compound; space group; case; method; remark; result
bare TiO2 anatase (101) surface; -; "N atom (bonded to 2 H and N; donating 2 H bonds to O) of intact adsorbed N2H4, adsorbed at a surface density of 0.86 × 10¹⁴ per cm²"; r2SCAN+rVV10; -; "r(N-H) 1.02 Å; d_N-N 1.46 Å; shortest H···O distance as hydrogen-bond donor 2.12 Å; vertical distance above the highest heavy atom of the adsorbate-free surface 1.9 Å"
clean (001) face of HfO2 in the monoclinic phase; -; "surface Hf atom (bonded to 4 O, and to 2 O of the adsorbate; 0.8 Å below the adsorbate-free surface's top heavy atom) beside intact adsorbed CoCp(CO)2, adsorbed at a surface density of 0.95 × 10¹⁴ per cm²"; r2SCAN on r2SCAN+rVV10 geometries; "the surface is metastable, as it has a lower form; a bond of the surface opens"; ground-state partial charge on Hf from Bader analysis 2.60 e
extra Ba atom in porous organosilicate dielectric (SiCOH) with 2 CH3 : 3 Si; -; charge state 0, averaged over the lowest-energy site in each cell; r2SCAN meta-GGA; the glass is a bond-switching model; "net Bader charge of Ba 1.66 e; total spin moment M_tot 0.0 μB"
amorphous oxide of Ga and Zn in the atomic ratio 1:5; -; "O atom (bonded to 4 Zn; 2.77 Å from the defect) at interstitial H (charge -1; as a hydroxyl; nearest metals Zn at 2.2 Å, Zn at 2.4 Å, Zn at 2.4 Å, Zn at 2.4 Å and Zn at 2.8 Å)"; HSE06 on r2SCAN geometries; "such values missed their lab check; a learned potential made the glass; it may ionize in a larger cell; metals trap two of the electrons, and in HSE06 such forms are almost never as stable as charge +1; includes a lasting rearrangement of the glass; the sign means little, as η is near 1"; ¹⁷O NMR quadrupolar coupling parameter C_Q 1.48 MHz
PtAl2; Fm-3m; fluorite-type structure, uniaxial strain normal to (110), lateral lattice fixed; RPBE; -; "σ_true at 1.2% tensile strain 2.12 GPa; σ_true at 3% tensile strain 5.18 GPa; σ_true at 6% tensile strain 9.86 GPa; σ_true at 9% tensile strain 14.0 GPa; σ_true at 12% tensile strain 17.2 GPa; σ_true at 15% tensile strain 19.6 GPa"
Si(111) slab with Br surface coverage of 3.9 atoms per square nanometre, built from the bare (2×2) surface with adatoms and rest atoms; -; 1.53 nm² supercell; r2SCAN+rVV10; -; "initial-state mean Bader charge of the surface silicon atoms that go on to bond 1 added Br 0.24 e; post-modification mean Bader charge of surface Si bound to 1 added Br 0.63 e; dbb(Si–Si), mean over intact back bonds, before modification, surface Si bonded to 1 added Br 2.410 Å; mean bond distance from surface Si carrying 1 added Br to its back-bonded Si neighbours, intact bonds, after modification 2.437 Å"
gaseous RhOI; -; name: iodooxorhodium; binary-encounter-Bethe (BEB) theory on G0W0 levels//ωB97X-D3(BJ); not checked against measurements; "peak electron-impact TICS 12.5 Å²; E(σ_max) for electron-impact ionization 70 eV"
bare Cu2O(111); -; "surface Cu atom (bonded to O, and to Cl of the adsorbate; 0.7 Å below the adsorbate-free surface's top heavy atom; Cu-O 1.89 Å, Cu-adsorbate Cl 2.24 Å) beside reacted SiCl4 (split into Cl3Si (on Cu and O) and Cl (on Cu)), coverage 0.81 per nm²"; PBEsol ΔSCF on r2SCAN+rVV10 geometries; "its lab check passed, but had no case like this; another termination may be more stable; the surface is metastable, as it has a lower form; includes a rearrangement of the slab; its calibration, in a metal, may not carry over; other products may be lower; less sure for a transition metal in a compound"; binding energy Eb of the copper 2p3/2 level with respect to the vacuum level of the surface without adsorbates (calibrated to one measured line) 937.81 eV